formula, case, theory, remark, result
gas-phase ligand-exchange reaction ZrCl4 + SiH(CH3)3 → ZrHCl3 + SiCl(CH3)3, -, transition-state theory with Eckart tunneling on r²SCAN-D4//ωB97X-D3(BJ), not checked against measurements, log10 of the bimolecular rate constant in cm³/(molecule·s) at 100 °C (high-pressure limit) -27.4; log10 of the bimolecular rate constant in cm³/(molecule·s) at 200 °C (high-pressure limit) -24.7; log10 of the bimolecular rate constant in cm³/(molecule·s) at 300 °C (high-pressure limit) -22.9; log10 of the bimolecular rate constant in cm³/(molecule·s) at 400 °C (high-pressure limit) -21.6
bare Pnma-NiSi(010) (shortest cell edge along b), "C atom (bonded to O and Mo, and to Ni of the surface) of intact adsorbed Mo(CO)6, θ = 0.89 nm⁻²", PBEsol ΔSCF on r²SCAN+rVV10 geometries, "not checked against measurements; the thin slab distorts; the surface is metastable, as it has a lower form; at best metastable, as a reacted form is lower; a bond of the surface opens", C 1s core-level shift (work function of the adsorbate-free surface added) with respect to C bound to O and Mo in gaseous molybdenum hexacarbonyl -3.19 eV
"hydroxylated monoclinic HfO2(-111), with 2.3 terminal OH and 2.3 bridging OH per nm²", "gain peak (mostly the O-H stretch of OH bonded to Hf) in the infrared difference spectrum (after less before, reacting groups only, field normal to the surface, 20 cm-1 line width) of the step (O)2HfCl2* + H2O → (O)2HfCl(OH)* + HCl (earlier: HfCl4 binds at O-H and loses Cl as HCl, then the grafted group loses Cl as HCl to another O-H), 1.3 nm² cell", r²SCAN+rVV10, not checked against measurements; the product may have lower forms, "integrated absorption intensity A gained per cell, as for one IR line of equal height 11 km/mol"
CsCl-type MgPd, cell and coordinates from the r²SCAN meta-GGA, PBEsol, the lattice has imaginary phonons at 295 K in one or more functionals, average Fermi velocity 9.41 ×10⁵ m/s
bare Mo(110) substrate, "ordered monolayer of the phosphonic acid C6H7O3P (R-PO(OH)2 → RPO3H* + ½ H2, R = phenyl)", rev-vdW-DF2, "not checked against measurements; a small difference, which magnifies errors", "incremental reaction energy per added molecule (3.58 → 4.09 nm⁻², negative if exothermic) -3.4 eV; incremental reaction energy per added molecule (4.09 → 4.77 nm⁻², negative if exothermic) -4.2 eV"
"V_Si near the SiO2/Si(001) interface, model 3", "2.0 Å on the Si side of interface 2, site bonded to 4 Si atoms", r²SCAN, one site in one model; shallow levels aren't counted; the defect moves or rebonds away from this site; includes a wider rearrangement of the stack, Fermi-level-independent charge state within the band gap of Si 0.00 e
gas-phase dipolar dissociation e⁻ + PH(SiH3) → PH⁻ + SiH3⁺ + e⁻, -, PBE0-D3(BJ)//ωB97X-D3(BJ), not checked against measurements, thermochemical threshold Eth(0 K) 10.08 eV
"initially bare Si(100), with buckled dimers (p(2×2)), after adsorbing 10.2 Br per nm²", 1.18 nm² cell, r²SCAN+rVV10, "a rebuilt layer, which a real surface needn't reach; from a provisional projection", "mean Br-Si ICOHP for added Br bonded to 1 Si -6.30 eV; ⟨ICOBI⟩(Br–Si), added Br, CN_Si = 1 0.91"
interstitial H near the interface of SiO2 on Si0.75Ge0.25(001) strained to Si, "5.6 Å into the amorphous SiO2 from interface 1, bonded to 1 O at charge +1, bonded to 1 Si at charge -1", r²SCAN, one site in one model; one charge is only metastable; the same calculation in HSE06 missed its lab check, "trap energy ET − EV for the +1/0 transition, with respect to the Si0.75Ge0.25 valence band 0.95 eV"
adsorbate-free Ta(110), "O atom (in C2H3O; bonded to C, and to 3 Ta of the surface) of reacted acetic acid (split into C2H3O (on Ta) and OH (on Ta)), θ = 0.81 nm⁻²", RPBE ΔSCF on r²SCAN+rVV10 geometries, not checked against measurements; other products may be lower, ΔEB(O 1s) relative to C-bonded O in AcOH gas with the surface's pre-adsorption work function added -1.36 eV
gaseous SiHMe3, name: trimethylsilane, CCSD(T)//ωB97X-D3(BJ), not checked against measurements, VIE 10.90 eV; first adiabatic ionization energy 9.71 eV
amorphous SiO2 with 4.1 OH per nm², "reaction [C4H10O2Si]H* + HfCp(NMe2)3 → [C4H10O2Si]Hf(C5H5)(NMe2)2* + HNMe2 (HfCp(NMe2)3 = (cyclopentadienyl)tris(dimethylamido)hafnium) at a full inhibitor layer of butyltrihydroxysilane (bound by Si(nBu)(OH)3 + H* → SiC4H11O2* + H2O; 2.8 per nm²), less one molecule per cell,, 1.45 nm² cell", r²SCAN+rVV10, not checked against measurements; one patch of a glass that a learned potential made; the slab has a lower form, transition-state energy relative to the separated reactants -1.00 eV; reaction energy from the separated reactants to the adsorbed products -2.01 eV; net reaction energy with reactants and products at infinite separation -1.39 eV